* ZrO₂(1̄11) (monoclinic, hydroxylated, bridging OH at 4.5 nm⁻²), surface Zr atom (bonded to 6 O and H; 1.3 Å below the adsorbate-free surface's top heavy atom) beside the adsorbed product of the step O-H* + SiH2Cl2 → O-SiH2Cl* + HCl, adsorbate coverage of 0.75 per nm²: r²SCAN+rVV10 (remark: the product may have lower forms) shortest Zr–O bond 2.03 angstrom, distance from Zr to its farthest bonded O neighbor 2.27 angstrom, bonded Zr–H distance 2.04 angstrom